{"compound": "tetragonal Mg5FeNi2O8", "space_group": "P4/mmm", "method": "r²SCAN", "remark": "not the ground state", "density [g/cm³]": 4.687, "mean distance to the nearest neighbour [Å]": 2.079, "lattice constant a [Å]": 4.232, "lattice constant c [Å]": 8.362, "mean distance from the Fe site to its 6 nearest neighbours [Å]": 2.105}